Relaxed structures from a DFT study of the reaction O-H* + SnMe(NMe2)3 → O-SnMe(NMe2)2* + HNMe2 (first ligand exchange) on hydroxylated bixbyite In2O3(111), with 3.4 bridging OH per nm²

They can include metastable forms and reference structures, such as a clean host or a free molecule. Learned potentials proposed many of the starting structures, and made any amorphous part.

A slab (C5H26In48N2O78Sn), relaxed in r2SCAN+rVV10 with the first 49 atoms held:
160
Lattice="14.3236 0 0 -7.1618 12.4046 0 0 0 30" pbc="T T F"
H 4.276 0.312 6.001
H 11.913 3.546 6
H 5.291 8.563 6
H 0.086 6.326 6.257
H -1.729 9.163 6.256
H 1.632 9.319 6.257
O 4.125 0.157 6.938
O 12.12 3.493 6.937
O 5.232 8.755 6.94
O -0.043 6.332 7.211
O 1.694 9.202 7.21
O -1.659 9.272 7.21
O 3.449 5.996 7.622
O -3.697 6.417 7.621
O 0.241 12.394 7.621
O 8.838 3.029 7.812
O 5.363 3.233 7.812
O 7.277 6.14 7.812
O 10.528 0.131 7.859
O 2.008 3.218 7.858
O 8.942 9.053 7.859
In -1.904 5.331 8.169
In 3.492 8.091 8.17
In -1.595 11.385 8.169
In 3.666 1.933 8.328
In 7.031 1.986 8.265
In 10.812 2.209 8.328
In 9.084 5.096 8.264
In 5.364 5.319 8.264
In 7 8.26 8.328
In -0.003 8.269 8.389
In 1.7 5.216 8.525
In -3.497 8.32 8.525
In 1.79 11.269 8.525
In 0.347 2.245 8.673
In -5.394 10.978 8.673
In 5.04 11.583 8.672
O 1.87 0.644 8.817
O 12.826 1.298 8.816
O 6.782 10.46 8.818
O -0.257 4.351 9.133
O 3.517 10.007 9.134
O -3.268 10.448 9.133
O 5.279 0.783 9.196
O 11.002 4.181 9.196
O 5.197 7.437 9.195
O -1.653 7.294 9.305
O 1.667 7.327 9.305
O -0.021 10.185 9.306
O 7.317 2.255 10.322
O 5.458 4.943 10.325
O 8.721 5.214 10.328
O 10.552 1.845 10.524
O 3.479 2.343 10.522
O 7.449 8.217 10.524
O 1.941 4.887 10.689
O -3.91 8.28 10.688
O 1.966 11.638 10.698
O 0.293 2.021 10.847
O -5.562 11.142 10.848
O 5.248 11.642 10.853
In 2.057 0.873 11.167
In 5.412 1.289 11.199
In 12.537 1.343 11.16
In 10.504 4.05 11.206
In 5.568 7.07 11.201
In 6.881 10.187 11.161
In 0.006 4.141 11.309
In -3.584 10.335 11.305
In 3.558 10.316 11.346
In 8.758 1.2 11.45
In 7.165 4.137 11.367
In 3.821 4.218 11.449
In -2.058 7.395 11.449
In 1.795 6.937 11.466
In 8.903 6.989 11.461
In 0.281 10.481 11.467
O -0.289 6.255 11.769
O 1.892 9.014 11.839
O -1.609 9.535 11.75
O -1.928 3.388 11.942
O 5.197 9.037 11.939
O -3.265 12.385 11.949
O 6.875 0.066 12.109
O 10.845 5.93 12.131
O 3.773 6.409 12.119
O 5.605 3.041 12.372
O 8.89 3.333 12.378
O 6.995 6.035 12.381
O 12.655 0.939 13.3
O 1.654 0.979 13.313
O 7.187 10.475 13.31
O 9.134 0.855 13.455
O 0.272 3.946 13.491
O 3.335 4.057 13.451
O 9.026 7.485 13.464
O -3.879 10.201 13.486
O 3.603 10.636 13.546
O 1.503 6.938 13.828
O -1.864 7.632 13.785
O 0.352 10.262 13.75
In -0.353 6.031 13.936
In -1.767 9.704 13.918
In -1.684 3.058 14.101
In 2.057 9.06 14.108
In 5.373 9.395 14.094
In -3.672 12.344 14.11
In -7.16 12.4 14.203
In 7.323 0.023 14.283
In 3.526 6.031 14.304
In 10.657 6.348 14.32
In 10.849 0.185 14.434
In 5.241 3.153 14.442
In 1.899 2.927 14.461
In 8.97 2.953 14.451
In 7.288 6.285 14.453
In 8.76 9.294 14.465
O 3.85 8.092 14.746
O -2 5.062 14.777
O -1.786 11.618 14.788
O 7.058 2.115 14.895
O 8.966 5.05 14.899
O 5.486 5.214 14.902
O 3.683 1.834 15.049
O 10.905 2.276 15.021
O 6.93 8.3 15.061
O 0.032 1.94 15.398
O -5.49 11.405 15.402
O 5.488 11.484 15.412
O 2.23 4.731 15.741
O -4.09 8.129 15.708
O 1.969 12.042 15.749
H -0.536 8.129 16.004
H -0.109 1.956 16.35
H -0.569 9.898 16.261
N 1.355 9.013 16.421
H 5.599 11.399 16.364
H -5.411 11.523 16.355
H 2.599 4.572 16.615
H 1.575 6.919 16.636
H -4.29 7.937 16.629
C -0.107 8.96 16.582
H 3.027 7.855 16.984
C 1.944 7.842 17.096
H 7.051 0.571 17.279
Sn 2.036 10.845 17.269
H 4.519 9.798 17.527
H -0.392 8.799 17.63
H -1.303 11.789 17.844
C -0.413 12.369 18.136
H 1.677 7.816 18.163
C 3.929 10.442 18.179
H 4.445 11.383 18.369
N 0.685 11.54 18.598
H 6.447 0.656 18.934
H 3.77 9.933 19.129
H -0.512 10.103 19.631
C 0.356 10.768 19.775
H 1.202 10.149 20.087
H 0.113 11.434 20.613

A slab (C5H26In48N2O78Sn), relaxed in r2SCAN+rVV10 with the first 49 atoms held:
160
Lattice="14.3236 0 0 -7.1618 12.4046 0 0 0 30" pbc="T T F"
H 4.276 0.312 6.001
H 11.913 3.546 6
H 5.291 8.563 6
H 0.086 6.326 6.257
H -1.729 9.163 6.256
H 1.632 9.319 6.257
O 4.125 0.157 6.938
O 12.12 3.493 6.937
O 5.232 8.755 6.94
O -0.043 6.332 7.211
O 1.694 9.202 7.21
O -1.659 9.272 7.21
O 3.449 5.996 7.622
O -3.696 6.416 7.621
O 0.241 12.394 7.621
O 8.838 3.029 7.812
O 5.363 3.233 7.812
O 7.277 6.14 7.812
O 10.528 0.13 7.859
O 2.008 3.218 7.858
O 8.942 9.052 7.859
In -1.904 5.331 8.169
In 3.492 8.091 8.17
In -1.595 11.385 8.169
In 3.666 1.933 8.328
In 7.031 1.986 8.265
In 10.812 2.209 8.328
In 9.084 5.096 8.264
In 5.364 5.319 8.264
In 7 8.26 8.328
In -0.003 8.269 8.389
In 1.7 5.216 8.525
In -3.497 8.32 8.525
In 1.79 11.269 8.525
In 0.347 2.245 8.673
In -5.394 10.978 8.673
In 5.04 11.583 8.672
O 1.87 0.644 8.817
O 12.826 1.298 8.816
O 6.782 10.46 8.818
O -0.257 4.351 9.133
O 3.517 10.007 9.134
O -3.268 10.448 9.133
O 5.279 0.783 9.196
O 11.002 4.181 9.196
O 5.198 7.437 9.195
O -1.653 7.294 9.305
O 1.667 7.327 9.305
O -0.021 10.185 9.306
O 7.318 2.253 10.324
O 5.457 4.945 10.325
O 8.723 5.214 10.329
O 10.553 1.845 10.526
O 3.478 2.341 10.524
O 7.45 8.219 10.524
O 1.942 4.886 10.69
O -3.909 8.281 10.689
O 1.961 11.64 10.694
O 0.296 2.023 10.846
O -5.56 11.143 10.847
O 5.247 11.642 10.851
In 2.055 0.873 11.176
In 5.412 1.288 11.201
In 12.541 1.344 11.159
In 10.505 4.05 11.206
In 5.569 7.074 11.203
In 6.882 10.191 11.163
In 0.006 4.141 11.309
In -3.585 10.336 11.307
In 3.554 10.311 11.335
In 7.166 4.136 11.366
In 3.822 4.217 11.45
In -2.058 7.396 11.449
In 8.76 1.199 11.455
In 1.792 6.933 11.462
In 8.903 6.99 11.461
In 0.279 10.483 11.465
O -0.29 6.256 11.772
O 1.878 9.008 11.824
O -1.61 9.535 11.754
O -1.926 3.393 11.94
O 5.2 9.04 11.943
O -3.264 12.386 11.955
O 6.874 0.064 12.115
O 10.847 5.932 12.133
O 3.772 6.414 12.12
O 5.605 3.042 12.372
O 8.891 3.33 12.378
O 6.995 6.034 12.38
O 12.669 0.949 13.291
O 1.649 0.975 13.324
O 7.197 10.482 13.307
O 9.135 0.85 13.464
O 0.273 3.948 13.493
O 3.335 4.059 13.452
O 9.027 7.487 13.463
O -3.877 10.202 13.491
O 3.562 10.625 13.508
O 1.503 6.941 13.835
O -1.86 7.635 13.801
O 0.352 10.258 13.761
In -0.354 6.032 13.938
In -1.768 9.709 13.921
In -1.683 3.058 14.099
In 2.063 9.058 14.082
In 5.37 9.428 14.097
In -3.675 12.345 14.118
In 7.154 12.395 14.233
In 7.326 0.025 14.29
In 3.527 6.034 14.302
In 10.655 6.35 14.322
In 10.866 0.174 14.415
In 5.242 3.155 14.441
In 1.899 2.926 14.46
In 8.976 2.953 14.452
In 7.286 6.29 14.45
In 8.754 9.297 14.464
O -2.002 5.062 14.779
O 3.853 8.101 14.757
O -1.783 11.62 14.801
O 7.061 2.118 14.888
O 8.964 5.052 14.9
O 5.484 5.218 14.906
O 10.907 2.273 15.018
O 3.685 1.837 15.052
O 6.924 8.301 15.056
O 0.029 1.94 15.403
O -5.489 11.404 15.41
O 5.447 11.455 15.354
O 2.232 4.731 15.744
O -4.101 8.125 15.716
O 1.998 12.019 15.767
H -0.54 8.293 16.07
H -0.434 10.059 16.285
H 5.157 11.267 16.29
H -0.121 1.946 16.354
N 1.417 9.016 16.447
H -5.435 11.512 16.365
H 2.615 4.562 16.61
H 1.384 6.913 16.637
H -4.325 7.917 16.628
C -0.044 9.098 16.631
H 2.951 7.653 16.931
H 4.695 8.771 17.004
C 1.884 7.775 17.091
Sn 2.202 10.804 17.256
H -0.33 8.972 17.684
N 4.24 10.715 17.692
C 4.882 9.409 17.869
H 5.967 9.55 17.932
H 1.661 7.766 18.167
H 11.308 0.205 18.616
H 0.035 11.609 18.628
H 4.561 8.887 18.782
C 4.572 11.619 18.793
H 5.661 11.733 18.853
C 1.039 11.365 18.969
H 1.485 12.243 19.431
H 0.996 10.553 19.694
H 4.226 11.261 19.774

A slab (C5H26In48N2O78Sn), relaxed in r2SCAN+rVV10 with the first 49 atoms held:
160
Lattice="14.3236 0 0 -7.1618 12.4046 0 0 0 30" pbc="T T F"
H 4.276 0.312 6.001
H 11.913 3.546 6
H 5.291 8.563 6
H 0.086 6.326 6.257
H -1.729 9.163 6.256
H 1.632 9.319 6.257
O 4.125 0.157 6.938
O 12.12 3.493 6.937
O 5.232 8.755 6.94
O -0.043 6.332 7.211
O 1.694 9.202 7.21
O -1.659 9.272 7.21
O 3.449 5.996 7.622
O -3.697 6.417 7.621
O 0.241 12.394 7.621
O 8.838 3.029 7.812
O 5.363 3.233 7.812
O 7.277 6.14 7.812
O 10.528 0.131 7.859
O 2.008 3.218 7.858
O 8.942 9.053 7.859
In -1.904 5.331 8.169
In 3.492 8.091 8.17
In -1.595 11.385 8.169
In 3.666 1.933 8.328
In 7.031 1.986 8.265
In 10.812 2.209 8.328
In 9.084 5.096 8.264
In 5.364 5.319 8.264
In 7 8.26 8.328
In -0.003 8.269 8.389
In 1.7 5.216 8.525
In -3.497 8.32 8.525
In 1.79 11.269 8.525
In 0.347 2.245 8.673
In -5.394 10.978 8.673
In 5.04 11.583 8.672
O 1.87 0.644 8.817
O 12.826 1.298 8.816
O 6.782 10.46 8.818
O -0.257 4.351 9.133
O 3.517 10.007 9.134
O -3.268 10.448 9.133
O 5.279 0.783 9.196
O 11.002 4.181 9.196
O 5.197 7.437 9.195
O -1.653 7.294 9.305
O 1.667 7.327 9.305
O -0.021 10.185 9.306
O 7.332 2.234 10.337
O 5.442 4.95 10.335
O 8.726 5.181 10.341
O 10.54 1.834 10.543
O 3.47 2.355 10.525
O 7.45 8.197 10.518
O 1.956 4.908 10.695
O -3.911 8.269 10.685
O 1.945 11.647 10.703
O 0.302 2.037 10.838
O -5.551 11.146 10.822
O 5.254 11.635 10.842
In 6.893 10.177 11.145
In 2.045 0.871 11.173
In 5.38 1.317 11.182
In 12.543 1.349 11.153
In 10.499 4.03 11.209
In 5.571 7.075 11.218
In 0.005 4.152 11.308
In -3.593 10.335 11.302
In 3.555 10.308 11.315
In 7.167 4.109 11.366
In 0.247 10.49 11.44
In 8.78 1.176 11.544
In 3.817 4.229 11.473
In 1.805 6.942 11.469
In 8.907 6.975 11.46
In -2.058 7.388 11.452
O -0.274 6.272 11.781
O 1.831 9.02 11.805
O -1.621 9.53 11.757
O -1.925 3.414 11.924
O 5.203 9.037 11.973
O -3.274 12.394 11.96
O 6.85 0.088 12.069
O 10.841 5.92 12.131
O 3.783 6.452 12.206
O 5.594 3.047 12.384
O 8.896 3.249 12.407
O 7.004 6.005 12.366
O 7.312 10.45 13.227
O 1.611 0.967 13.315
O 12.656 0.992 13.251
O 3.506 10.604 13.429
O 0.274 3.971 13.478
O 3.301 4.058 13.464
O 9.024 7.449 13.472
O -3.887 10.171 13.459
O 9.074 0.721 13.664
O 1.547 6.999 13.825
O -1.845 7.618 13.802
O 0.269 10.328 13.758
In -0.329 6.031 13.946
In -1.82 9.688 13.935
In 1.971 9.162 14.024
In -1.697 3.042 14.094
In 5.425 9.581 14.102
In -3.754 12.332 14.118
In 7.105 0.088 14.186
In 7.122 12.367 14.221
In 10.655 6.319 14.324
In 5.18 3.178 14.447
In 3.465 6.025 14.379
In 7.284 6.279 14.428
In 8.745 9.278 14.445
In 10.969 0.07 14.51
In 1.859 2.909 14.465
In 8.974 2.903 14.492
O -1.997 5.05 14.773
O -1.877 11.618 14.8
O 7 2.133 14.895
O 8.943 5.014 14.892
O 5.435 5.254 14.882
O 3.648 1.835 15.047
O 10.9 2.222 15.039
O 3.796 8.317 14.999
O 6.882 8.283 15.012
O 5.567 11.412 15.231
O 0.007 1.974 15.386
O -5.444 11.376 15.389
O 2.149 4.755 15.703
O -4.093 8.115 15.684
O 2.811 11.239 16.034
H -0.363 7.574 16.082
H -0.149 1.964 16.337
H -5.415 11.487 16.345
H 1.196 6.739 16.371
N 1.258 8.867 16.42
H -0.6 9.863 16.49
H 2.451 4.768 16.617
H -4.219 7.98 16.628
C 0.578 7.589 16.656
H 0.808 10.902 16.747
H 5.62 7.176 16.865
Sn 3.321 8.888 16.886
H 2.832 11.719 16.869
C 0.39 9.923 16.958
H 5.21 10.674 17.364
N 3.632 6.918 17.547
H 5.302 5.633 17.654
C 5.074 6.704 17.686
H 0.282 7.478 17.707
H 0.238 9.81 18.039
C 4.639 10.08 18.08
H 5.468 7.099 18.638
C 2.969 6.432 18.746
H 1.888 6.554 18.685
H 5.274 9.425 18.673
H 4.052 10.727 18.73
H 3.174 5.359 18.882
H 3.318 6.927 19.669
